Computed values

tetragonal BaSrZr2O6 [#123] by HSEsol => calculated band gap 4.7 eV
orthorhombic Hf2SnGeO8 [#71], uniaxially strained by +2.4% along [100] by GGA-PBEsol (remark: without LO-TO splitting) => top zone-centre optical mode 779 cm-1
monoclinic Bi2Sb2SeTe5 [#8] by PET-MAD-S 1.6 (machine-learned potential) (remark: doubtful: it includes the strain energy of another functional's geometry) => ΔH_f -0.1 eV per atom
tetragonal Fe4SeTe3 [#99] by PBE+D3(BJ) => unit cell dimension a 3.576 Å, unit-cell edge length c 12.26 Å, density 7.255 g/cc, avg. NN distance r_NN 2.492 Å
hexagonal Mn2IrCoGe2 [#187], +2% biaxial strain parallel to (0001), zero out-of-plane strain by GGA-PBEsol (remark: doubtful) => E(ε) − E(0) 14.67 meV/atom
TaNb2TiCo8 [P3m1] by r²SCAN (remark: doubtful) => net spin moment 0.9 Bohr magnetons per atom
orthorhombic Hf3TiO8 [#25] by SevenNet-0 (machine-learned potential) => total-energy difference E − E(ordered Immm) 2.252 meV/atom
PbFCl-type CaFI by r²SCAN+D3(BJ) (remark: doubtful: it includes the strain energy of another functional's geometry) => ΔH_f -3.2 eV per atom
trigonal InAlN2 [#156], [1-100]–[0001] shear strain: +2.4% by GGA-PBE => direction-averaged hole mass m_h (harmonic mean) 0.493 m0, E(ε) − E(0) 1.426 meV/atom, τ_shear 1.435 GPa
K [Im-3m] by GGA-PBE => elastic stiffness c44 2.57 GPa, Poisson's ratio ν_H in the Hill approximation 0.356 [expt.: C44 = 1.88 GPa (cubic, single crystal, 295 K), Poisson's ratio = 0.35 (bcc, polycrystal, derived from measured elastic moduli)]
monoclinic Cr3MnSe4 [#10], uniaxially strained by +2.4% along [100] by GGA-PBE => electronic density of states near the Fermi level (within about 0.2 eV) 0.710 states/eV per atom, spin polarization near the Fermi level -15.55 %, largest local spin magnetic moment μ_spin 3.612 μB
monoclinic PdNiTe4 [#10], +3% biaxial strain parallel to (001), zero out-of-plane strain by PBE+D3(BJ) => calculated band gap 0.0 eV